{"formula": "aqueous conversion of [MoO2(C6H4NO2)(OH)(H2O)] (distorted octahedral, singlet, ligand bound by 1 carboxyl O and 1 ring N) to [MoO2(C6H4NO2)(OH)] (trigonal bipyramidal, singlet, ligand bound by 1 carboxyl O and 1 ring N)", "case": "balanced by liquid water; ligand, in any protonation state: picolinate", "xc": "r²SCAN-D4/SMD//B3LYP-D4 with no outer waters", "remark": "not checked against measurements", "standard Gibbs free energy change at 25 °C [kJ/mol]": 12.1}
{"formula": "aqueous conversion of [Ca(NH2OH)(H2O)7]²⁺ (square antiprismatic, singlet, ligand bound by 1 O on N, protonated at amine N) to [Ca(NH2OH)(H2O)6]²⁺ (capped trigonal prismatic, singlet, ligand bound by 1 O on N, protonated at amine N)", "case": "balanced by liquid water; ligand, in any protonation state: hydroxylamine", "xc": "PBE0-D3(BJ)/SMD//B3LYP-D4 with no outer waters", "remark": "not checked against measurements", "standard Gibbs free energy change at 25 °C [kJ/mol]": -5.6}
{"formula": "aqueous conversion of [Al(H3SiO4)2(H2O)4]⁺ (octahedral, singlet, ligand bound by 2 O, protonated at O ×6) to [Al(H3SiO4)2(H2O)3]⁺ (trigonal bipyramidal, singlet, ligand bound by 2 O, protonated at O ×6)", "case": "balanced by liquid water; ligand, in any protonation state: silicate", "xc": "PBE0-D3(BJ)/SMD//B3LYP-D4 with no outer waters", "remark": "not checked against measurements", "standard Gibbs free energy change at 25 °C [kJ/mol]": 3.4}
{"formula": "the aqueous conversion of [Co(H3SiO4)(OH)(H2O)4] (octahedral, quartet, ligand bound by 1 O, protonated at O ×3) to [Co(H3SiO4)(OH)(H2O)2] (tetrahedral, quartet, ligand bound by 1 O, protonated at O ×3)", "case": "balanced by liquid water; ligand, in any protonation state: silicate", "xc": "ωB97M-V/SMD//B3LYP-D4 with no outer waters", "remark": "not checked against measurements", "standard Gibbs free energy change at 25 °C [kJ/mol]": 3.1}
{"formula": "aqueous conversion of [Sn(HPO4)(OH)2]²⁻ (trigonal pyramidal, singlet, ligand bound by 1 phosphoryl O, protonated at phosphoryl O) to [Sn(PO4)(OH)]²⁻ (trigonal pyramidal, singlet, ligand bound by 2 phosphoryl O)", "case": "balanced by liquid water; ligand, in any protonation state: phosphate", "xc": "LC-ωPBE-D3(BJ)/SMD//B3LYP-D4 with no outer waters", "remark": "not checked against measurements", "standard Gibbs free energy change at 25 °C [kJ/mol]": 4.3}
{"formula": "conversion of singlet octahedral [GaCl2(H2O)4]⁺ to singlet trigonal bipyramidal [GaCl2(H2O)3]⁺ in aqueous solution", "case": "water gained or lost referenced to the liquid", "xc": "ωB97M-V/SMD//B3LYP-D4 with no outer waters", "remark": "not checked against measurements", "standard Gibbs free energy change at 25 °C [kJ/mol]": 13.0}
{"formula": "the aqueous conversion of [Co(C2H2N3)(H2O)5]⁺ (octahedral, quartet, ligand bound by 1 ring N) to [Co(C2H2N3)(H2O)4]⁺ (trigonal bipyramidal, quartet, ligand bound by 1 ring N)", "case": "balanced by liquid water; ligand, in any protonation state: 1,2,3-triazole", "xc": "ωB97M-V/SMD//B3LYP-D4 with no outer waters", "remark": "not checked against measurements", "standard Gibbs free energy change at 25 °C [kJ/mol]": 13.8}
{"formula": "the aqueous conversion of [MoO3(C2H3O2)]⁻ (tetrahedral, singlet, ligand bound by 1 carboxyl O) to [MoO2(C2H3O2)(OH)2(H2O)]⁻ (octahedral, singlet, ligand bound by 1 carboxyl O)", "case": "balanced by liquid water; ligand, in any protonation state: acetate", "xc": "ωB97M-V/SMD//B3LYP-D4 with no outer waters", "remark": "not checked against measurements", "standard Gibbs free energy change at 25 °C [kJ/mol]": 19.9}
{"formula": "aqueous conversion of [Cd(H3SiO4)(H2O)5]⁺ (octahedral, singlet, ligand bound by 1 O, protonated at O ×3) to [Cd(H3SiO4)(H2O)4]⁺ (trigonal bipyramidal, singlet, ligand bound by 1 O, protonated at O ×3)", "case": "balanced by liquid water; ligand, in any protonation state: silicate", "xc": "ωB97M-V/SMD//B3LYP-D4 with no outer waters", "remark": "not checked against measurements", "standard Gibbs free energy change at 25 °C [kJ/mol]": 7.6}
{"formula": "the aqueous conversion of [RuF3(OH)3]²⁻ (octahedral, triplet) to [RuF3(OH)3]²⁻ (octahedral, singlet)", "xc": "LC-ωPBE-D3(BJ)/SMD//B3LYP-D4 with no outer waters", "remark": "not checked against measurements", "standard Gibbs free energy change at 25 °C [kJ/mol]": 78.6}
{"formula": "aqueous conversion of [Mg(C4H4O6)(H2O)5] (octahedral, singlet, ligand bound by 1 carboxyl O, protonated at alcohol O ×2) to [Mg(C4H4O6)(H2O)4] (octahedral, singlet, ligand bound by 1 alcohol OH and 1 carboxyl O, protonated at alcohol O and coordinated alcohol O)", "case": "balanced by liquid water; ligand, in any protonation state: L-tartrate", "xc": "LC-ωPBE-D3(BJ)/SMD//B3LYP-D4 with no outer waters", "remark": "not checked against measurements", "standard Gibbs free energy change at 25 °C [kJ/mol]": -4.5}
{"formula": "aqueous conversion of [Hf(C2H3O2)(OH)3(H2O)2] (distorted octahedral, singlet, ligand bound by 1 carboxyl O) to [Hf(C2H3O2)(OH)3(H2O)] (octahedral, singlet, ligand bound by 2 carboxyl O)", "case": "balanced by liquid water; ligand, in any protonation state: acetate", "xc": "PBE0-D3(BJ)/SMD//B3LYP-D4 with no outer waters", "remark": "not checked against measurements", "standard Gibbs free energy change at 25 °C [kJ/mol]": 4.0}
{"formula": "aqueous conversion of [In(H2NSO3)(H2O)5]²⁺ (octahedral, singlet, ligand bound by 1 amide N) to [In(H2NSO3)(H2O)6]²⁺ (pentagonal bipyramidal, singlet, ligand bound by 1 amide N)", "case": "balanced by liquid water; ligand, in any protonation state: sulfamate", "xc": "LC-ωPBE-D3(BJ)/SMD//B3LYP-D4 with no outer waters", "remark": "not checked against measurements", "standard Gibbs free energy change at 25 °C [kJ/mol]": 26.6}
{"formula": "the aqueous conversion of C3H6NO2S⁻ (singlet, protonated at thiol S) to C3H6NO2S⁻ (singlet, protonated at amine N)", "case": "ligand, in any protonation state: L-cysteinate", "xc": "PBE0-D3(BJ)/SMD//B3LYP-D4 with no outer waters", "remark": "not checked against measurements", "standard Gibbs free energy change at 25 °C [kJ/mol]": 19.1}
{"formula": "aqueous conversion of [Bi(C2H5NO2)(OH)(H2O)3]²⁺ (pentagonal pyramidal, singlet, ligand bound by 2 carboxyl O, protonated at amine N) to [Bi(C2H4NO2)(H2O)6]²⁺ (square antiprismatic, singlet, ligand bound by 1 amine N and 1 carboxyl O)", "case": "balanced by liquid water; ligand, in any protonation state: glycinate", "xc": "ωB97M-V/SMD//B3LYP-D4 with 12 explicit outer waters and a learned potential's vibrations", "remark": "not checked against measurements; unsure by about 10 kJ/mol", "standard Gibbs free energy change at 25 °C [kJ/mol]": 3.0}
{"formula": "aqueous conversion of [CeF(OH)(H2O)6]²⁺ (square antiprismatic, singlet) to [CeF(OH)(H2O)7]²⁺ (tricapped trigonal prismatic, singlet)", "case": "water gained or lost referenced to the liquid", "xc": "ωB97M-V/SMD//B3LYP-D4 with no outer waters", "remark": "not checked against measurements", "standard Gibbs free energy change at 25 °C [kJ/mol]": 14.9}
{"formula": "aqueous conversion of [Mg(C2H4NO2)(H2O)4]⁺ (octahedral, singlet, ligand bound by 1 amine N and 1 carboxyl O) to [Mg(C2H4NO2)(H2O)5]⁺ (octahedral, singlet, ligand bound by 1 carboxyl O)", "case": "balanced by liquid water; ligand, in any protonation state: glycinate", "xc": "r²SCAN-D4/SMD//B3LYP-D4 with no outer waters", "remark": "not checked against measurements", "standard Gibbs free energy change at 25 °C [kJ/mol]": 12.8}
{"formula": "aqueous conversion of [WO(HO2)(O2)2(H2O)]⁻ (distorted pentagonal bipyramidal, singlet, ligand bound by 5 O, protonated at O) to [WO(HO2)(O2)2]⁻ (pentagonal pyramidal, singlet, ligand bound by 5 O, protonated at O)", "case": "balanced by liquid water; ligand, in any protonation state: peroxide", "xc": "LC-ωPBE-D3(BJ)/SMD//B3LYP-D4 with no outer waters", "remark": "not checked against measurements; a structure keeps a stray imaginary mode", "standard Gibbs free energy change at 25 °C [kJ/mol]": -4.9}
{"formula": "aqueous conversion of [Ti(C6H7O7)(OH)(H2O)3]²⁺ (distorted octahedral, singlet, ligand bound by 1 alcohol O and 1 carboxyl O, protonated at carboxyl O ×3) to [Ti(C6H7O7)(OH)(H2O)4]²⁺ (octahedral, singlet, ligand bound by 1 alcohol O, protonated at carboxyl O ×3)", "case": "balanced by liquid water; ligand, in any protonation state: citrate", "xc": "PBE0-D3(BJ)/SMD//B3LYP-D4 with no outer waters", "remark": "not checked against measurements", "standard Gibbs free energy change at 25 °C [kJ/mol]": 31.6}
{"formula": "aqueous conversion of [Mn(NH3)(OH)(H2O)4]²⁺ (octahedral, quintet) to [Mn(NH3)(OH)(H2O)3]²⁺ (square pyramidal, quintet)", "case": "water gained or lost referenced to the liquid", "xc": "ωB97M-V/SMD//B3LYP-D4 with no outer waters", "remark": "not checked against measurements", "standard Gibbs free energy change at 25 °C [kJ/mol]": 22.5}
{"formula": "aqueous conversion of [NbO(H3SiO4)(OH)3(H2O)]⁻ (distorted octahedral, singlet, ligand bound by 1 O, protonated at O ×3) to [NbO(H3SiO4)(OH)3]⁻ (trigonal bipyramidal, singlet, ligand bound by 1 O, protonated at O ×3)", "case": "balanced by liquid water; ligand, in any protonation state: silicate", "xc": "PBE0-D3(BJ)/SMD//B3LYP-D4 with no outer waters", "remark": "not checked against measurements", "standard Gibbs free energy change at 25 °C [kJ/mol]": -12.1}
{"formula": "aqueous conversion of [Zn(CH4N2S)(H2O)5]²⁺ (octahedral, singlet, ligand bound by 1 S) to [Zn(CH4N2S)(H2O)4]²⁺ (trigonal bipyramidal, singlet, ligand bound by 1 S)", "case": "balanced by liquid water; ligand, in any protonation state: thiourea", "xc": "r²SCAN-D4/SMD//B3LYP-D4 with no outer waters", "remark": "not checked against measurements", "standard Gibbs free energy change at 25 °C [kJ/mol]": 3.0}
{"formula": "aqueous conversion of [Y(SO4)(H2O)7]⁺ (square antiprismatic, singlet, ligand bound by 1 sulfuryl O) to [Y(SO4)(H2O)8]⁺ (tricapped trigonal prismatic, singlet, ligand bound by 1 sulfuryl O)", "case": "balanced by liquid water; ligand, in any protonation state: sulfate", "xc": "r²SCAN-D4/SMD//B3LYP-D4 with no outer waters", "remark": "not checked against measurements", "standard Gibbs free energy change at 25 °C [kJ/mol]": 10.4}
{"formula": "aqueous conversion of [CeCl(H2O)7]³⁺ (square antiprismatic, singlet) to [CeCl(H2O)8]³⁺ (tricapped trigonal prismatic, singlet)", "case": "water gained or lost referenced to the liquid", "xc": "ωB97M-V/SMD//B3LYP-D4 with no outer waters", "remark": "not checked against measurements", "standard Gibbs free energy change at 25 °C [kJ/mol]": -1.7}